DFT results

Calculations on HgInNO in Pmc21 with HSE06 hybrid DFT yield a mean atomic volume of 16.7 Å³ per atom.